DFT results

NaSbSe2 [P-1]; r2SCANh; enthalpy of formation -0.73 eV atom⁻¹